At the r2SCAN+rVV10//rev-vdW-DF2 level, the reaction Al(CH3CH(CH2)CH3)(dmap)* → Al(dmap)* + CH3CH(CH2)CH3* on Al/Cu-terminated θ-CuAl2(101) (dmap: 1-dimethylamino-2-propoxide) (remark: this method puts whole depositions too far uphill) shows a reaction energy (each species adsorbed separately) of 0.08 eV.
At the RPBE//rev-vdW-DF2 level, the reaction Ti(CH3CH(CH3)O)2* → Ti(CH3CH(CH3)O)(CH3C(CH3)O)* + H* on Si/Ti-terminated Ti5Si3(0001) (remark: this method puts whole depositions too far uphill; the program warned about an electronic state) shows a reaction energy (each species adsorbed separately) of -0.55 eV.